Simulation summary

H-capped Si(111) with H bonded 1:1 to the top-layer Si atoms, surface Si atom (bonded to 3 Si, and to O of the adsorbate; level with the adsorbate-free surface's top heavy atom) beside reacted CF3COOH (turned into C2H2F3O2 (with H from the slab, on Si)), θ = 0.87 nm⁻²
functional: PBEsol ΔSCF on r2SCAN+rVV10 geometries
remark: other products may be lower
core-level Si 2p3/2 binding energy (from the vacuum level of the adsorbate-free surface, calibrated to one measured line): 104.91 eV
core-level Si 2p3/2 binding-energy shift (relative to the substrate's own line): 0.79 eV

bare (0001)-oriented β-Si3N4 surface, surface Si atom (bonded to 3 N, and to Ru of the adsorbate; 0.2 Å below the adsorbate-free surface's top heavy atom) beside intact adsorbed Ru(EtCp)2, θ = 0.67 nm⁻²
functional: r2SCAN ΔSCF on r2SCAN+rVV10 geometries
remark: its lab check passed, but had no case like this; the surface is metastable, as it has a lower form; partly dissociated, with a bond stretched by over 18%
core-level Si 2p3/2 binding energy (from the vacuum level of the adsorbate-free surface, calibrated to one measured line): 106.30 eV
core-level Si 2p3/2 binding-energy shift (relative to the substrate's own line): -0.51 eV
initial-state part of the Si 2p3/2 shift (relative to the substrate's own line): -0.06 eV
final-state (screening) part of the Si 2p3/2 shift (relative to the substrate's own line): -0.45 eV

Si0.5Ge0.5(100)-p(2×2) (clean, asymmetric-dimer model), Si atom (bonded to 2 N and 2 C) of intact adsorbed SiMe2(NMe2)2, θ = 0.82 nm⁻²
functional: r2SCAN ΔSCF on r2SCAN+rVV10 geometries
remark: its lab check passed, but had no case like this; one random arrangement of the alloy; at best metastable, as a reacted form is lower
core-level Si 2p3/2 binding energy (from the vacuum level of the adsorbate-free surface, calibrated to one measured line): 106.79 eV
core-level Si 2p3/2 binding-energy shift (relative to the substrate's own line): 2.58 eV
initial-state part of the Si 2p3/2 shift (relative to the substrate's own line): 0.92 eV
final-state (screening) part of the Si 2p3/2 shift (relative to the substrate's own line): 1.66 eV